DFT results

Task: estimate the HSE06 result for a VTi₃C₃N(112̄0) slab (R3m, #160) (slab thickness = 7.5 Å) (remark: doubtful: it includes the strain energy of another functional's geometry).
Answer: specific surface energy 3.55 J m-2

Q: What does LDA give for the (010) surface of Al2NP (Cm) (5.2 Å film) (remark: doubtful: it includes the strain energy of another functional's geometry)?
A: The specific surface energy is 1.32 J m-2.

Q: What does vdW-DF3-opt2 give for a BeZnSn₂As₄(100) slab (I4̄, #82) (slab thickness = 14.3 Å) (remark: doubtful: it includes the strain energy of another functional's geometry)?
A: The specific surface energy is 0.87 J m-2.

Q: What does HSE06 give for the (101) surface of Sr2Cu (I4/mcm) (10.3 Å film) (remark: doubtful: it includes the strain energy of another functional's geometry)?
A: The specific surface energy is 0.37 J m-2.

Q: What does HSE06 give for a Ga₂SiS(110) slab (I4̄2d, #122) (slab thickness = 5.9 Å)?
A: The specific surface energy is 0.75 J m-2.

Task: estimate the TM result for the (11-20) surface of Hf3NbC2Si2 (P3m1) (6.4 Å film) (remark: doubtful: it includes the strain energy of another functional's geometry).
Answer: specific surface energy 2.58 J m-2

Q: What does r²SCAN give for a Hf₂PdP₂(101̄0) slab (P6₃/mmc, #194) (slab thickness = 13.5 Å)?
A: The specific surface energy is 1.94 J m-2.

Task: estimate the HSE06 result for a LaNi₂SnP(100) slab (P4/nmm, #129) (slab thickness = 4.3 Å) (remark: doubtful: it includes the strain energy of another functional's geometry).
Answer: specific surface energy 1.06 J m-2

Q: What does SOGGA give for the (101) surface of Sr3Au2Sn (P4/mmm) (7.2 Å film) (remark: doubtful: it includes the strain energy of another functional's geometry)?
A: The specific surface energy is 0.75 J m-2.

Task: estimate the PET-MAD-S 1.6+D3(BJ) (machine-learned potential) result for a Rb₂TeCl₆(101) slab (I4/m, #87) (slab thickness = 17.7 Å).
Answer: specific surface energy 0.16 J m-2

Q: What does HSE06 give for a Cs₂TlSb(010) slab (Imm2, #44) (slab thickness = 9.4 Å)?
A: The specific surface energy is 0.20 J m-2.

Task: estimate the PBEsol result for a Co₃Si(100) slab (I4/mmm, #139) (slab thickness = 7.1 Å).
Answer: specific surface energy 2.83 J m-2

Task: estimate the LDA result for the (11-20) surface of CoPtNi3 (R3m) (3.9 Å film) (remark: doubtful: it includes the strain energy of another functional's geometry).
Answer: specific surface energy 3.07 J m-2

Task: estimate the r²SCAN result for a V₃Mn₂Fe(110) slab (P4/mmm, #123) (slab thickness = 8.0 Å) (remark: doubtful).
Answer: specific surface energy 2.32 J m-2

Q: What does r²SCAN give for a GdCu₂Si₂(100) slab (I4/mmm, #139) (slab thickness = 7.9 Å) (remark: doubtful: it includes the strain energy of another functional's geometry)?
A: The specific surface energy is 1.74 J m-2.

Q: What does BEEF-vdW give for a NbRuP(001) slab (Pnma, #62) (slab thickness = 3.6 Å) (remark: doubtful: it includes the strain energy of another functional's geometry)?
A: The specific surface energy is 2.46 J m-2.